DFT results

- Mn2Ru4N in P-3m1: r2SCAN mass density 10.31 g cm⁻³, formation energy ΔE<sub>cp</sub> relative to the most competing phases 47 meV/atom, E<sub>coh</sub> per atom 5.38 eV per atom, N(E<sub>F</sub>) 0.72 per eV per atom
- Al8 Ca1 Ni2 in #55: r2SCAN mass density 3.50 g cm⁻³, formation energy ΔE<sub>cp</sub> relative to the most competing phases -7 meV/atom, E<sub>coh</sub> per atom 4.05 eV per atom, N(E<sub>F</sub>) 0.31 per eV per atom
- Cr2 K2 O8 Sr1 in #166: r2SCAN+rVV10 mass density 3.50 g cm⁻³, formation energy ΔE<sub>cp</sub> relative to the most competing phases -14 meV/atom, E<sub>coh</sub> per atom 4.99 eV per atom
- P2 Pd2 Rb1 in #63: r2SCAN mass density 5.07 g cm⁻³, formation energy ΔE<sub>cp</sub> relative to the most competing phases -14 meV/atom, E<sub>coh</sub> per atom 3.73 eV per atom, N(E<sub>F</sub>) 0.28 per eV per atom
- Cl1 La4 Ru2 in #166: r2SCAN+rVV10 mass density 6.44 g cm⁻³, formation energy ΔE<sub>cp</sub> relative to the most competing phases 41 meV/atom, E<sub>coh</sub> per atom 5.27 eV per atom, N(E<sub>F</sub>) 0.37 per eV per atom
- Fe2 Ru1 Se3 Te3 in #19: r2SCAN+rVV10 mass density 8.23 g cm⁻³, formation energy ΔE<sub>cp</sub> relative to the most competing phases 84 meV/atom, E<sub>coh</sub> per atom 3.84 eV per atom
- MoO(OH) in I4/m: r2SCAN+U mass density 4.49 g cm⁻³, formation energy ΔE<sub>cp</sub> relative to the most competing phases 85 meV/atom
- RhAsSe in Pmn21: r2SCAN+rVV10 mass density 7.85 g cm⁻³, formation energy ΔE<sub>cp</sub> relative to the most competing phases 39 meV/atom, E<sub>coh</sub> per atom 4.51 eV per atom; vs measured: RhAsSe (pyrite-type derivative): density 8.16 g/cm³ (298 K, X-ray density)